Formula & Symmetry & Case & Method & Remark & Substitution energy [eV] \\
\hline
GdNiO3 & R-3c & Sr substituting for Gd, 1 in 8 & HSE06 & doubtful: it includes the strain energy of another functional's geometry & 3.14 \\
Hg7Se3Te4 & #8 & Ag-on-Hg substitution (site 6 of 7), 1 of 21 replaced & LDA & doubtful: it includes the strain energy of another functional's geometry & 0.55 \\